compound  space group  theory  conduction-band effective mass [m₀]
CuSbI4  P2/m  vdW-DF2  0.33